DFT results

orthorhombic ThTiB4 (#65), neutral Th vacancy defect, 24-atom cell, from the pure elements by r2SCAN+SOC (remark: doubtful: it includes the strain energy of another functional's geometry) → defect formation energy 5.77 eV
NaLiN2O6 (R-3) by HSE06@PBE → theoretical band gap 5.11 eV
trigonal Nb2CN (#156) by GGA-PBEsol → density of states within about 0.2 eV of the Fermi level 0.687 states/eV per atom
cubic Be4ReGa (#216), Cd replacing Ga, 1 in 4 by PET-MAD-S 1.6 (machine-learned potential) → substitution energy 1.76 eV